DFT results

orthorhombic GeS (space group Pnma); DFT-HSE06; computed bandgap energy 1.67 eV [experimental value: band gap = 1.65 eV]
PrFeSi2 (space group P21/m), (111) surface; DFT-r2SCAN; workfunction 3.77 eV
Pd5SbP (space group P4/mmm); DFT-r2SCAN; ΔH_f -0.47 eV per atom
Tm2LiAsS2 (space group P-3m1); DFT-r2SCAN; density ρ 6.37 g/cm3; energy relative to competing phases 18 meV atom⁻¹
ThB2 (space group P6/mmm); DFT-PBE; ΔH_f -0.46 eV per atom
CuBa2S (space group P-3m1), (0001) surface; DFT-PBE; surface energy γ 0.33 J m-2
WCoBi3O9 (space group P2_1); r2SCAN+U; density ρ 9.07 g/cm3; energy relative to competing phases 50 meV atom⁻¹
GaZnAuPd (space group P4/nmm); DFT-PBE; magnetic moment per atom 0.00 Bohr magnetons per atom